[hybrid DFT (HSE06)] o-hafnium oxide (space group Pca2₁, orthorhombic), La-N pair (La_Hf–N_O), most stable configuration of each charge state (remark: not checked against measurements): algebraically smallest eigenvalue of Pij, the elastic dipole tensor, in the 0 charge state (positive if the crystal expands) = 13.8 eV, median of the three elastic dipole tensor eigenvalues for the defect with charge 0 (positive when the crystal tends to expand) = 15.9 eV, maximum eigenvalue of the elastic dipole tensor Pij for q = 0 (positive = expansive) = 29.1 eV